[an optimally tuned hybrid (PBE-based, with a spin-orbit correction)] ZnSc2S4 (Fd-3m): theoretical excess of the least direct gap over the band gap, by the optimally tuned hybrid = 0.00 eV